Calculated properties

rev-vdW-DF2 predicts that the band of the C-C stretch of CH bonded to two C and Ru (mixed with the bend of CH bonded to two C and Ru; scissor of CH2 bonded to C and Ru; one mode per cell) at the reacting site after the step O-H* + Ru(EtCp)(dmpd) → O-Ru(dmpd)* + EtCpH (dmpd = 2,4-dimethylpentadienyl) on hydroxylated α-cristobalite SiO2(101) (single silanols, 4.9 OH/nm²) (in-plane cell area of 1.6 nm²) (remark: the product may have lower forms) has a mean bond distance of the stretching bonds of 1.435 angstrom.